Simulation summary

Cu2PbO2 (I4_1/amd) by TM => heat of formation -0.6 eV per atom